## tin-doped Hf₀.₅Zr₀.₅O₂ in the polar Pca2_1 phase, Sn on 6.25% of cation sites, (111) film at -2% biaxial strain, one quasi-random Hf15Zr15Sn2O64 cell
r2SCAN+rVV10 results
Q_Bader(Sn), mean: 2.62 e
Q_Bader(Hf), mean: 2.73 e
Q_Bader(Zr), mean: 2.69 e
Q_Bader(O), mean: -1.35 e